rhombohedral barium silver sulfide BaAg4S3 [R-3m] (element: Ag, temperature: 600, vacancies: 0) was studied in PET-MAD corrected by r²SCAN+rVV10, by classical dynamics, where its log₁₀ D*_Ag (600 K, perfect crystal, value or upper limit) equals -5.13 log₁₀ of cm²/s, its log₁₀ Ag-ion conductivity (or upper bound) of the defect-free crystal at 600 K from MD with a DFT-corrected potential equals -0.12 S/cm and its activation energy of silver self-diffusion in the defect-free crystal from molecular dynamics with a DFT-corrected interatomic potential equals 0.15 eV.
Within PET-MAD corrected by r²SCAN+rVV10, by classical dynamics, tetragonal BaAg2GeS4 [I-42m] (element: Ag, temperature: 600, vacancies: 0) (remark: an upper limit) is found to have a log₁₀ D*_Ag (600 K, perfect crystal, value or upper limit) of -8.35 log₁₀ of cm²/s and a log₁₀ Ag-ion conductivity (or upper bound) of the defect-free crystal at 600 K from MD with a DFT-corrected potential of -3.83 S/cm.